Calculated properties

orthorhombic K₂Cd₂SnP (Pmma, orthorhombic) by r2SCAN meta-GGA -> energy of formation -0.29 eV/atom
rhombohedral MgInBr₃ (R3̄, rhombohedral) by r²SCAN+rVV10 -> energy of formation -1.26 eV/atom